Calculated properties

As1 H1 Rb2 in Cmcm, Cs on the Rb site, 1/16 substitution by DFT (r2SCAN) → cell parameter a 8.538 Å, b-axis length 8.018 Å, unit-cell edge length c 8.536 Å, average bond length at the dopant site (2 nearest neighbors) 3.092 Å, lattice volume change on a per-atom basis 1.012 %